crystal & symmetry & method & largest screened d-shell local moment in the paramagnetic phase [μ_B] & maximum short-time (τ = 0) d-shell moment [μ_B] & quasiparticle mass enhancement factor m*/m$_{b}$ \\
\hline
Nb$_{4}$W$_{2}$CoPt & R$\bar{3}$m & PBEsol+DMFT & 0.923 & 1.731 & 1.762 \\
Ti6CuP2 & P-62m & PBEsol+DMFT & 0.175 & 1.652 & 1.214 \\